Calculated properties

When LaAuIn2Si (Imm2) is calculated with r²SCAN, the density is 8.474 g/cm³, the mean distance to the nearest neighbour is 2.767 Å, the lattice constant a is 4.522 Å, the lattice constant b is 4.657 Å, the lattice constant c is 11.05 Å and the mean distance from the Au site to its 10 nearest neighbours is 3.083 Å.